Calculations on WCrO6 (space group P2_1/m) with rev-vdW-DF2 yield a mean distance between the chromium site and the 5 closest atoms of 1.813 Å.